Formula & Symmetry & Case & Method & Calculated VBM–CBM gap [eV] \\
\hline
BiLi$_2$SbO$_6$ & R3, no. 146 & -0.8% isotropic strain within the (0001) plane & LDA & 1.68 \\
Sc2Ge2Te5 & P-3m1 & - & HSEsol & 1.01 \\